Task: estimate the PBEsol result for PtAg3 (Pm-3m) (+2.25% biaxial strain in the (001) plane, other dimensions held).
Answer: lowest optical phonon at the zone centre (negative if imaginary) 101.6 cm⁻¹

Q: What does MACE-MPA-0 (machine-learned potential) give for Pb3Zr2O7 (I4/mmm)?
A: The lowest optical phonon at the zone centre (negative if imaginary) is -107.0 cm⁻¹.

Task: estimate the PBE result for Al3 In1 N4 (P4̄3m).
Answer: lowest optical phonon at the zone centre (negative if imaginary) 192.1 cm⁻¹

Q: What does PET-OMat-S+D3(BJ) (machine-learned potential) give for Ge1 P2 Si1 (P3m1)?
A: The lowest optical phonon at the zone centre (negative if imaginary) is 73.54 cm⁻¹.